C$_4$H$_6$O$_2$Se$_2$ in P-1, triclinic (in the C$_4$H$_6$O$_2$S$_2$ lattice) was studied in r²SCAN+D4, where its directionally averaged hole effective mass (harmonic mean) equals 2.562 m_e.